First-principles data

At the transition-state theory on optB88-vdW//r2SCAN+rVV10 (no better than guessing on published processes) level, the initial uptake of tetrakis(dimethylamido)hafnium after the inhibitor trimethylamine (100 Pa; a layer with a one-molecule gap in each cell wherever it stays) on clean W(110) vs. a-Si3N4 bearing 4.3 NH2/nm² and 4.3 NH/nm² (precursor at 10 Pa) (remark: r2SCAN+rVV10 missed its lab check on sticking probabilities; first steps on ideal surfaces, not a film's selectivity; one patch of a glass that a learned potential made; the slab has a lower form; this approach missed its lab check on selectivity) shows a log10 of the relative uptake rate on W(110) versus Si3N4 at 150 °C of -11.8, a log10 of the relative uptake rate on W(110) versus Si3N4 at 250 °C of -9.9 and a log10 of the relative uptake rate on W(110) versus Si3N4 at 350 °C of -8.3.